| compound | space group | method | result |
|---|---|---|---|
| RbAuI2Br2 | P21/c | r2SCAN+rVV10, averaged at 300 K | mean hole mass 0.99 mₑ |
| orthorhombic CaPb2F6 | Immm | PBEsol, of the electrons alone | refractive index 1.754; birefringence 0.013 |